{"formula": "TiZrSr2O6", "sg": "P4/mbm, #127", "xc": "DFT (r2SCAN)", "remark": "doubtful: it includes the strain energy of another functional's geometry", "ΔE relative to the I4/m configuration [meV per atom]": 2.892}
{"formula": "Sr2ZrHfO6", "sg": "P4/mcc", "xc": "DFT (PBE)", "remark": "doubtful: it includes the strain energy of another functional's geometry", "ΔE relative to the I4/m configuration [meV per atom]": 0.869}
{"formula": "strontium gallium tantalate (Sr2GaTaO6)", "sg": "P4/mbm, #127", "xc": "DFT (r2SCAN)", "remark": "doubtful: it includes the strain energy of another functional's geometry", "ΔE relative to the I4/m configuration [meV per atom]": 25.25}